First-principles data

Calculations on clinosafflorite (cobalt diarsenide) with r2SCAN yield a F_vib(50 K) of 41 meV/atom, a F_vib(100 K) of 39 meV/atom, a F_vib(200 K) of 26 meV/atom, a F_vib(298 K) of 4 meV/atom, a F_vib(600 K) of -107 meV/atom and a F_vib(1000 K) of -313 meV/atom.
Calculations on cotunnite-type manganese difluoride with r2SCAN+U yield a F_vib(50 K) of 45 meV/atom, a F_vib(100 K) of 43 meV/atom, a F_vib(200 K) of 31 meV/atom, a F_vib(298 K) of 10 meV/atom, a F_vib(600 K) of -97 meV/atom and a F_vib(1000 K) of -296 meV/atom.
Calculations on BaGe2P2 (P42mc) with r2SCAN yield a F_vib(50 K) of 34 meV/atom, a F_vib(100 K) of 30 meV/atom, a F_vib(200 K) of 11 meV/atom, a F_vib(298 K) of -18 meV/atom, a F_vib(600 K) of -151 meV/atom and a F_vib(1000 K) of -385 meV/atom.
Calculations on CoSnTeO6 (P-31c) with r2SCAN+U yield a F_vib(50 K) of 72 meV/atom, a F_vib(100 K) of 71 meV/atom, a F_vib(200 K) of 63 meV/atom, a F_vib(298 K) of 48 meV/atom, a F_vib(600 K) of -32 meV/atom and a F_vib(1000 K) of -192 meV/atom.
Calculations on Zn2TaN3 (Cmc21) with r2SCAN yield a F_vib(50 K) of 67 meV/atom, a F_vib(100 K) of 65 meV/atom, a F_vib(200 K) of 54 meV/atom, a F_vib(298 K) of 36 meV/atom, a F_vib(600 K) of -56 meV/atom and a F_vib(1000 K) of -232 meV/atom.
With r2SCAN, we obtain for Ba3Si4 (P42/mnm) a F_vib(50 K) of 30 meV/atom, a F_vib(100 K) of 25 meV/atom, a F_vib(200 K) of 3 meV/atom, a F_vib(298 K) of -31 meV/atom, a F_vib(600 K) of -175 meV/atom and a F_vib(1000 K) of -425 meV/atom.
Calculations on KSnPS4 (P21/c) with r2SCAN yield a F_vib(50 K) of 38 meV/atom, a F_vib(100 K) of 33 meV/atom, a F_vib(200 K) of 12 meV/atom, a F_vib(298 K) of -19 meV/atom, a F_vib(600 K) of -155 meV/atom and a F_vib(1000 K) of -393 meV/atom.
With r2SCAN+U, we obtain for Na2CrH2F8 (C2/m) a F_vib(50 K) of 88 meV/atom, a F_vib(100 K) of 86 meV/atom, a F_vib(200 K) of 75 meV/atom, a F_vib(298 K) of 56 meV/atom, a F_vib(600 K) of -37 meV/atom and a F_vib(1000 K) of -214 meV/atom.
With r2SCAN, we obtain for Fe2As (P4/nmm) a F_vib(50 K) of 32 meV/atom, a F_vib(100 K) of 28 meV/atom, a F_vib(200 K) of 10 meV/atom, a F_vib(298 K) of -18 meV/atom, a F_vib(600 K) of -149 meV/atom and a F_vib(1000 K) of -381 meV/atom.
Calculations on dipotassium molybdate (C2/m) with r2SCAN yield a F_vib(50 K) of 57 meV/atom, a F_vib(100 K) of 53 meV/atom, a F_vib(200 K) of 36 meV/atom, a F_vib(298 K) of 11 meV/atom, a F_vib(600 K) of -104 meV/atom and a F_vib(1000 K) of -312 meV/atom.
With r2SCAN, we obtain for Ag3Zn4F12 (Im-3) a F_vib(50 K) of 39 meV/atom, a F_vib(100 K) of 36 meV/atom, a F_vib(200 K) of 19 meV/atom, a F_vib(298 K) of -7 meV/atom, a F_vib(600 K) of -130 meV/atom and a F_vib(1000 K) of -351 meV/atom.
With r2SCAN, we obtain for LaPaN2Te (I4mm) a F_vib(50 K) of 46 meV/atom, a F_vib(100 K) of 42 meV/atom, a F_vib(200 K) of 25 meV/atom, a F_vib(298 K) of -2 meV/atom, a F_vib(600 K) of -122 meV/atom and a F_vib(1000 K) of -339 meV/atom.